Computed values

When B migration along the coincidence-lattice interface of Rh(111) with Si-terminated 3C-SiC(111) (commensurate 4:3 interface supercell, rotated 30°, SiC strained 0.7%/0.7%) is calculated with PBEsol (remark: the same calculation in r2SCAN missed its lab check; an idealized interface), the interstitial B Em ∥ [-101] is 1.63 eV and the interstitial B Em ∥ [1-21] is 1.63 eV. We ran PBEsol on B diffusion along the Ir(111)/Ti-terminated TiN(111) coincidence interface (commensurate 16:13 interface supercell, rotated 13.9°, TiN strained 0.8%/0.8%) (remark: the same calculation in r2SCAN missed its lab check; an idealized interface) and found that its interstitial B Em ∥ [-101] is 2.41 eV and its interstitial B Em ∥ [1-21] is 2.41 eV. When B diffusion along the Rh(111)/β-Si3N4(0001) coincidence interface (commensurate 25:3 interface supercell, rotated 30°, Si3N4 strained 2%/2%) is calculated with r2SCAN (remark: this method missed its lab check; an idealized interface), the interstitial B Em ∥ [-101] is 1.40 eV and the interstitial B Em ∥ [1-21] is 1.40 eV.